Computed values

Task: estimate the r2SCAN+rVV10 result for amorphous HfO2-GeO2 (26 mol% GeO2, balance HfO2) (remark: a learned potential made the glass).
Answer: density 8.181 g/cm³, Young's modulus 135 GPa, mean coordination of the cations 5.97, mean bond length 2.049 Å and formation energy -3.20 eV/atom

Q: What does r2SCAN with HSE06's shift give for amorphous Zn66In24Al10 oxide (remark: a learned potential made the glass)?
A: The refractive index at 633 nm is 2.053.

Q: What does DFT (r2SCAN) give for amorphous B0.47Al0.33Si0.2O0.72N0.59 (remark: a learned potential made the glass)?
A: The static dielectric constant is 6.35.

Task: estimate the r2SCAN+rVV10 result for amorphous Al2O3-HfO2-ZrO2 (molar ratio 26.6:41.8:31.6) (remark: a learned potential made the glass).
Answer: density 6.189 g/cm³, Young's modulus 152 GPa, mean coordination of the cations 5.76, mean bond length 2.018 Å and formation energy -3.51 eV/atom

Q: What does r2SCAN with HSE06's shift give for amorphous HfO2-WO3-La2O3-Al2O3 (molar ratio 58.6:26.4:9.8:5.2) (remark: a learned potential made the glass)?
A: The computed Tauc gap is 4.22 eV and the refractive index at 633 nm is 2.026.

Q: What does r2SCAN with HSE06's shift give for amorphous As48Se47Ag5 (remark: a learned potential made the glass)?
A: The refractive index at 1550 nm is 3.266.

Task: estimate the DFT (r2SCAN) result for amorphous Al61Zr32Si7 oxide (remark: a learned potential made the glass).
Answer: static dielectric constant 11.9

Q: What does DFT (r2SCAN) give for amorphous Al2O3-doped HfO2 (8.1 mol% Al2O3) (remark: a learned potential made the glass)?
A: The static dielectric constant is 16.8.

Q: What does r2SCAN+rVV10 give for amorphous Si0.81Al0.19O0.8N0.74 (remark: a learned potential made the glass)?
A: The density is 2.875 g/cm³, the Young's modulus is 171 GPa, the mean coordination of the cations is 4.04, the mean bond length is 1.720 Å and the formation energy is -2.00 eV/atom.

Q: What does r2SCAN with HSE06's shift give for amorphous Te44Se37Ge19 (remark: a learned potential made the glass; this method failed a lab check: Tauc gap, between like materials)?
A: The computed Tauc gap is 1.00 eV.

Task: estimate the r2SCAN+rVV10 result for amorphous Si74C26 at 2.414 g/cm³ (remark: a learned potential made the glass).
Answer: Young's modulus 155 GPa, mean bond length 2.152 Å, formation energy 0.256 eV/atom and pressure -5.7 GPa

Task: estimate the DFT (r2SCAN) result for amorphous Nb2O5-doped HfO2 (4.2 mol% Nb2O5) (remark: a learned potential made the glass).
Answer: static dielectric constant 18.9

Task: estimate the r2SCAN+rVV10 result for amorphous Te66Ge18Se16 (remark: a learned potential made the glass).
Answer: density 5.207 g/cm³, Young's modulus 16.9 GPa, mean coordination 2.49, mean bond length 2.656 Å and formation energy 0.0313 eV/atom

Q: What does DFT (r2SCAN) give for amorphous In2O3-ZnO-Ga2O3-SnO2 (molar ratio 56.1:24.4:6.5:13) (remark: a learned potential made the glass)?
A: The static dielectric constant is 15.4.

Task: estimate the r2SCAN with HSE06's shift result for amorphous Se58As14Ge14Te14 (remark: a learned potential made the glass; this method failed a lab check: Tauc gap, between like materials).
Answer: computed Tauc gap 1.49 eV

Task: estimate the r2SCAN+D3 result for amorphous S49.4Ge25Ga14Se11.6 (remark: a learned potential made the glass).
Answer: computed gap without tail states 2.15 eV